DFT results

Compound	Symmetry	System	Method	Remark	Result
rhombohedral InAg$_3$Sc$_3$Se$_8$	R$\bar{3}$m	neutral scandium self-interstitial, simulation box of 30 atoms	r²SCAN+D3(BJ)-ATM	-	density of states within about 0.4 eV of the Fermi level 0.157 states/eV per atom
tetragonal Ga$_6$Y	P4/nbm	-	r²SCAN+rVV10+SOC	-	density of states within about 0.4 eV of the Fermi level 0.181 states/eV per atom
rhombohedral Al$_2$CuAu$_4$Mg	R$\bar{3}$m	neutral interstitial oxygen, simulation box of 32 atoms	PBEsol	-	density of states within about 0.4 eV of the Fermi level 0.268 states/eV per atom
hexagonal Au$_4$Mg$_6$Sr	P$\bar{6}$m2	-	rev-vdW-DF2	-	density of states within about 0.4 eV of the Fermi level 0.436 states/eV per atom
orthorhombic Al$_2$Cu$_2$PtRu$_3$	Fmmm	-	BEEF-vdW	-	density of states within about 0.4 eV of the Fermi level 0.913 states/eV per atom
orthorhombic Al$_7$CuNiPt$_3$	Amm2	neutral platinum vacancy (next to 7 Al and 1 Ni), simulation box of 24 atoms	PBEsol	-	density of states within about 0.4 eV of the Fermi level 0.409 states/eV per atom
cubic NiPd$_7$	Fm$\bar{3}$m	neutral interstitial hydrogen, simulation box of 32 atoms	PBEsol	-	density of states within about 0.4 eV of the Fermi level 1.560 states/eV per atom; spin polarisation near the Fermi level -26.28 %; largest spin moment on one atom 0.960 μB
LaCuCoP2	I-4m2	Lu substituting for La, 1 in 5	HSE06	-	density of states within about 0.4 eV of the Fermi level 0.274 states/eV per atom
Ti5Rh3	Im-3m	neutral Rh vacancy, 32-atom cell	PBEsol	-	density of states within about 0.4 eV of the Fermi level 1.064 states/eV per atom
tetragonal Nb$_3$Sr$_4$O$_{10}$	I4/mmm	barium dopant on a strontium site (9-fold site), 1 out of 8	PBEsol	-	density of states within about 0.4 eV of the Fermi level 0.254 states/eV per atom
monoclinic CoSbTe	P2$_1$/c	-	PBEsol	doubtful: the average over energy may be far from the value at the Fermi level itself, and can even change the other way	density of states within about 0.4 eV of the Fermi level 0.357 states/eV per atom
rock-salt NbC	Fm-3m	-	HSE03	-	density of states within about 0.4 eV of the Fermi level 0.330 states/eV per atom
SnGe5	Pmm2	neutral Ge vacancy (site 7 of 7), 24-atom cell	LDA	-	density of states within about 0.4 eV of the Fermi level 0.271 states/eV per atom
monoclinic Ge$_2$C	P2$_1$	neutral carbon vacancy (site 2 of 2), simulation box of 24 atoms	GFN1-xTB (tight binding)	-	density of states within about 0.4 eV of the Fermi level 0.212 states/eV per atom
FeCoPt6Cu8	P-1	-	r2SCAN	-	density of states within about 0.4 eV of the Fermi level 0.466 states/eV per atom; spin polarisation near the Fermi level -28.03 %; largest spin moment on one atom 3.274 μB; energy of mixing from CoPt3Cu4 and FePt3Cu4 in the C2/m structure -2.135 meV/atom
rhombohedral IrLi$_6$KO$_6$	R$\bar{3}$m	-	r2SCAN	-	density of states within about 0.4 eV of the Fermi level 0.237 states/eV per atom; spin polarisation near the Fermi level -96.57 %; largest spin moment on one atom 1.030 μB
ZrTiPd14	P4/mmm	neutral Pd vacancy (site 5 of 5), 32-atom cell	TM	-	density of states within about 0.4 eV of the Fermi level 0.934 states/eV per atom
monoclinic Sn$_2$Ni$_3$CuSb	Cm	-	HSE06	-	density of states within about 0.4 eV of the Fermi level 0.309 states/eV per atom
orthorhombic Pd$_3$PtFe$_4$	Pmma	neutral palladium vacancy (site 2 of 3), simulation box of 32 atoms	PBEsol	-	density of states within about 0.4 eV of the Fermi level 0.834 states/eV per atom; spin polarisation near the Fermi level -55.84 %; net spin moment of the cell 51.2 μB; largest spin moment on one atom 2.963 μB
tetragonal SnCd$_2$SiAs$_4$	I$\bar{4}$2m	neutral silicon on the arsenic site, simulation box of 32 atoms	PBEsol	-	density of states within about 0.4 eV of the Fermi level 0.219 states/eV per atom
2H-gold	-	zinc substitutional, 1 out of 36	r2SCAN	-	density of states within about 0.4 eV of the Fermi level 0.294 states/eV per atom
Nb2PdPtGe2	Pmc21	-	HSE06	-	density of states within about 0.4 eV of the Fermi level 0.427 states/eV per atom; energy of mixing from NbPtGe and NbPdGe in the Pnma structure -4.918 meV/atom
monoclinic MnScLi$_2$Se$_4$	P2/m	-	BEEF-vdW	-	density of states within about 0.4 eV of the Fermi level 0.222 states/eV per atom; spin polarisation near the Fermi level 90.35 %; largest spin moment on one atom 3.770 μB
Ta2CrFe3	R-3m	V substituting for Cr, 1 in 4	SOGGA	-	density of states within about 0.4 eV of the Fermi level 1.263 states/eV per atom; spin polarisation near the Fermi level -11.41 %; net spin moment of the cell 5.988 μB; largest spin moment on one atom 0.613 μB
hexagonal vanadium diboride	-	tellurium dopant on a boron site, 3.12% Te substitution	mBEEF	-	density of states within about 0.4 eV of the Fermi level 0.455 states/eV per atom
tetrataenite (FeNi)	-	rhenium dopant on a nickel site, 25% Re substitution	PBEsol	-	density of states within about 0.4 eV of the Fermi level 1.073 states/eV per atom; spin polarisation near the Fermi level -13.00 %; net spin moment of the cell 8.276 μB; largest spin moment on one atom 1.904 μB
rhombohedral Pt$_2$Te$_3$	R$\bar{3}$m	-	MS-PBEl	-	density of states within about 0.4 eV of the Fermi level 0.313 states/eV per atom
cubic AuNi$_4$Sc	F$\bar{4}$3m	neutral gold vacancy, simulation box of 24 atoms	HSE06	-	density of states within about 0.4 eV of the Fermi level 0.549 states/eV per atom
tetragonal ZnRh$_9$Ti$_2$	P4/mmm	neutral zinc vacancy, simulation box of 48 atoms	r2SCAN	-	density of states within about 0.4 eV of the Fermi level 0.874 states/eV per atom
orthorhombic Ga$_3$In$_3$PSb$_5$	Pmm2	neutral indium vacancy (next to 4 Sb), simulation box of 24 atoms	r²SCAN+SOC	-	density of states within about 0.4 eV of the Fermi level 0.323 states/eV per atom
orthorhombic Ir$_4$FeRu	Pmmm	-	PBEsol	-	density of states within about 0.4 eV of the Fermi level 1.008 states/eV per atom; spin polarisation near the Fermi level -0.56 %; largest spin moment on one atom 2.137 μB
monoclinic Ti$_2$ZrHfS$_4$Se$_4$	C2/m	-	BEEF-vdW	-	density of states within about 0.4 eV of the Fermi level 0.367 states/eV per atom